Computed values

Formula, Symmetry, System, Method, Result
CsAuH3, I4/mmm, "(100) surface, 12.5 Å film", r2SCAN meta-GGA, electron affinity 2.0 eV
NaBiTi2O6, P4mm, "Sn substituting for Bi, 1 in 4", GGA-PBEsol, net spin moment of the cell 1 μB; largest spin moment on one atom 0.190 μB
matlockite-type cerium oxychloride, -, -, MS0, largest spin moment on one atom 0.917 μB
YPd₆Sb, P4/mmm, -, r2SCAN meta-GGA, calculated band gap 0.0 eV
BaCuBi, P-6m2, -, GGA-PBEsol, lowest optical phonon at the zone centre (negative if imaginary) 73.27 cm⁻¹
MgAg₈In₂, C2/m, -, MS-PBEl, density of states within about 0.4 eV of the Fermi level 0.273 states/eV per atom
Ta5Ru6Pt, Immm, "(001) surface, 19.0 Å film", GGA-PBEsol, work function 4.7 eV
RhNi3, -, "(100) film, about 8 Å thick ({0001} on the underlying hexagonal axes), with Co for the outermost Ni", r2SCAN meta-GGA, density of states within about 0.2 eV of the Fermi level 0.964 states/eV per atom; spin polarisation near the Fermi level -70.95 %; largest spin moment on one atom 2.067 μB